Compound  Symmetry  Case  Functional  Remark  Result
tungsten silicide  -  step running along the [1-10] direction on the (110) facet, C11b structure, unreconstructed, one layer high, from the vicinal (1 1 -1) surface with terraces 7.8 Å wide, lowest-energy edge termination in PBEsol at midway chemical potentials, whose least coordinated atom is Si with 5 neighbours, with 1 more Si atom per period than the crystal and its terraces would have, for the W atom with 8 neighbours within 3.13 Å  DFT-PBEsol  -  outward relaxation perpendicular to the vicinal surface relative to the bulk-terminated position -0.14 Å; average bond length change relative to bulk -1.7 %; mean energy of the filled d states (EF set to zero) -2.57 eV
cubic ruthenium monoaluminide  Pm-3m  (211)-oriented surface, 15.8 Å thick slab, relaxed (1×1) surface cell, cleaved between planes 1.22 Å apart, both surfaces terminated by Ru and Al, Ru atom 2.36 Å below the topmost atom  DFT (r2SCAN)  r2SCAN probably overstates the clean faces' magnetism  out-of-plane displacement Δz from the bulk site (positive outward) -0.02 Å; lateral displacement relative to the bulk-terminated position 0.02 Å; Bader effective charge Q -2.22 e; minimum Ru-Al distance 2.478 Å; atomic moment μat 0.09 μB
NiSi2  -  B step (close-packed, with a triangular microfacet) on the (111) surface, fluorite structure, unreconstructed, terrace ending in a whole Si-Ni-Si layer, one layer high, from the vicinal (110) surface with terraces 4.4 Å wide, third lowest-energy edge termination in PBEsol at midway chemical potentials, whose least coordinated atom is Si with 3 neighbours, with 1 more Si atom per period than the crystal and its terraces would have, for the Si atom with 3 neighbours within 2.80 Å  DFT-PBEsol  -  outward relaxation perpendicular to the vicinal surface relative to the bulk-terminated position -0.36 Å; average bond length change relative to bulk -2.7 %
cubic calcium difluoride  Fm-3m  (311)-oriented surface, fluorite-type structure, 16.4 Å slab, relaxed in the 1×1 cell, a corrugated cut whose sides interlock by 0.82 Å, with F outermost on both sides, for the outermost F atom  DFT (r2SCAN)  -  out-of-plane displacement Δz from the bulk site (positive outward) -0.15 Å; lateral displacement relative to the bulk-terminated position 0.35 Å; Bader effective charge Q -0.84 e; minimum F-Ca distance 2.21 Å
cubic zirconium(IV) carbide  Fm-3m  (111)-oriented surface, slab thickness 16.3 Å, 1×1 cell, relaxed, interplanar spacing at the cleavage plane 1.36 Å, terminations Zr and C, C side, C site at depth 1.94 Å from the outermost atom  DFT (r2SCAN)  may depend on the slab's thickness; r2SCAN probably overstates the clean faces' magnetism  out-of-plane displacement Δz from the bulk site (positive outward) -0.01 Å; lateral displacement relative to the bulk-terminated position 0.02 Å; Bader effective charge Q -0.88 e; d_min(C-C) 1.332 Å; atomic moment μat 0.00 μB
cubic titanium(IV) carbide  Fm-3m  (111)-oriented surface, Ti atom 0.54 Å below the topmost atom on the C-terminated face of a relaxed 17.5 Å thick (1×1) slab, opposite face Ti-terminated, cleaved between planes 1.25 Å apart  DFT (r2SCAN)  r2SCAN probably overstates the clean faces' magnetism  out-of-plane displacement Δz from the bulk site (positive outward) -0.09 Å; lateral displacement relative to the bulk-terminated position 0.00 Å; Bader effective charge Q 1.67 e; minimum Ti-C distance 1.847 Å; atomic moment μat 0.00 μB
cobalt disilicide  -  densely packed, square-faceted A step on the (111) facet, fluorite phase, 8-coordinate Si atom (bond cutoff 2.76 Å) on the unreconstructed (335) vicinal surface, steps one trilayer high, 11.9 Å wide terraces capped by a full Si–Co–Si trilayer, edge termination favoured by PBEsol at midpoint chemical potentials, Si-rich by 1 atom per repeat compared with crystal and terraces, with minimum coordination 5 at Si  DFT-PBEsol  -  outward relaxation perpendicular to the vicinal surface relative to the bulk-terminated position 0.05 Å; average bond length change relative to bulk 0.2 %
moly disilicide  -  step running along the [3-31] direction on the (110) facet, C11b structure, unreconstructed, one layer high, from the vicinal (4 3 -3) surface with terraces 7.9 Å wide, for the Mo atom with 9 neighbours within 3.13 Å  DFT-PBEsol  -  outward relaxation perpendicular to the vicinal surface relative to the bulk-terminated position -0.03 Å; average bond length change relative to bulk -0.6 %; mean energy of the filled d states (EF set to zero) -2.57 eV
cubic molybdenum  Im-3m  kink in a step parallel to the [1-11] direction on the (110) facet, stepped and kinked (15 10 -3) surface, not reconstructed, inter-kink distance = 9.9 Å, terrace width = 8.7 Å, at the Mo site coordinated by 9 atoms within 3.25 Å  DFT-PBEsol  -  outward relaxation perpendicular to the vicinal surface relative to the bulk-terminated position -0.16 Å; average bond length change relative to bulk -2.3 %; mean energy of the filled d states (EF set to zero) -2.23 eV
cubic copper  Fm-3m  (210)-oriented surface, outermost Cu atom of a relaxed 1×1 slab, thickness 16.0 Å, interlayer spacing 0.80 Å at the cleavage plane  DFT (r2SCAN)  -  out-of-plane displacement Δz from the bulk site (positive outward) -0.13 Å; lateral displacement relative to the bulk-terminated position 0.02 Å; Bader effective charge Q 0.00 e; d_min(Cu-Cu) 2.409 Å
Ru  P63/mmc  step along [-12-10] on the (10-10) surface, unreconstructed, terrace ending in a close pair of planes, one layer high, from the vicinal (20-21) surface with terraces 8.5 Å wide, second lowest-energy edge termination in PBEsol, whose least coordinated atom is Ru with 6 neighbours, for the Ru atom with 11 neighbours within 3.15 Å  DFT-PBEsol  -  outward relaxation perpendicular to the vicinal surface relative to the bulk-terminated position 0.00 Å; average bond length change relative to bulk -1.3 %; mean energy of the filled d states (EF set to zero) -3.38 eV
cubic elemental silicon  Fd-3m  (100)-oriented surface, 19.0 Å slab model cut between planes separated by 1.36 Å, positions optimized in a (1×1) cell, silicon site 1.18 Å deeper than the outermost atom  DFT (r2SCAN)  -  out-of-plane displacement Δz from the bulk site (positive outward) 0.02 Å; lateral displacement relative to the bulk-terminated position 0.01 Å; Bader effective charge Q -0.10 e; d_min(Si-Si) 2.358 Å
cubic magnesium monoxide  Fm-3m  (110)-oriented surface, 16.3 Å thick slab, relaxed (1×1) surface cell, cleaved between planes 1.48 Å apart, both surfaces terminated by Mg and O, topmost O atom  DFT (r2SCAN)  -  out-of-plane displacement Δz from the bulk site (positive outward) -0.04 Å; lateral displacement relative to the bulk-terminated position 0.00 Å; Bader effective charge Q -1.64 e; minimum O-Mg distance 2.015 Å
tetragonal tantalum trialuminide  I4/mmm  (110)-oriented surface, D022 structure, 16.3 Å slab, relaxed in the 1×1 cell, cut between atomic planes 1.36 Å apart, with Al outermost on one side and Ta and Al on the other, on the side cut with Al outermost, for the Ta atom 1.23 Å below the outermost atom  DFT (r2SCAN)  -  out-of-plane displacement Δz from the bulk site (positive outward) 0.01 Å; lateral displacement relative to the bulk-terminated position 0.00 Å; Bader effective charge Q -0.84 e; minimum Ta-Al distance 2.716 Å
cubic elemental tantalum  Im-3m  step running along the [1-11] direction on the (110) facet, stepped (4 3 -1) face without reconstruction, monolayer steps, 9.4 Å terrace width, mean of the 10-coordinate Ta atoms counting bonds up to 3.41 Å  DFT-PBEsol  -  outward relaxation perpendicular to the vicinal surface relative to the bulk-terminated position -0.08 Å; average bond length change relative to bulk -1.4 %; mean energy of the filled d states (EF set to zero) -1.58 eV
cubic aluminium  Fm-3m  close-packed B-type step (triangular microfacet) on the (111) surface, stepped (553) face without reconstruction, monolayer steps, 10.7 Å terrace width, mean of the 9-coordinate Al atoms counting bonds up to 3.41 Å  DFT-PBEsol  -  outward relaxation perpendicular to the vicinal surface relative to the bulk-terminated position 0.03 Å; average bond length change relative to bulk -0.5 %